First-principles data

Compound; Symmetry; Functional; Volume [Å³/atom]
rhombohedral SrPtZnAl; R3m; DFT (r2SCAN); 22.8
Na3Th(PO4)(P2O7); P-1; DFT (r2SCAN); 12.6
monoclinic Y₂Co₂AlSn₃; Cm; DFT (r2SCAN); 19.6
trigonal TiV₃Ga₂C₂; P3m1; DFT (r2SCAN); 12.2